First-principles data

RPBE at r2SCAN's lattice run on diamond cubic silicon (Fd-3m), substitutional carbon complexed with substitutional zinc (C_Si–Zn_Si), charge 0, C3v symmetry (remark: another spin is lower in r2SCAN) finished: mean C–Si distance over 3 neighbors of the defect C atom in a 64-site cell with one k-point = 1.953 angstrom